Compound & Functional & Remark & Grain-boundary energy, γ_GB [J/m2] \\
\hline
the Σ15 (5-12)[11-2] symmetric tilt grain boundary in bcc Mo & RPBE & the same calculation in r2SCAN missed its lab check & 1.930 \\